When ordered HfGe0.5Si0.5Te4 (space group Pmmm, no. 47) is calculated with DFT-PBEsol, the ΔH_f is -0.19 eV atom⁻¹.